- Pt$_2$NiAl$_3$ (Ibam): SevenNet-l3i5 (machine-learned potential) E$_{form}$ -0.62 eV atom⁻¹